Ba2Sr2Au4AsP3 [C2] by r2SCAN => E_f -0.95 eV atom⁻¹
CrMnCoSi [F-43m] by PBEsol (remark: doubtful) => E_f -0.36 eV atom⁻¹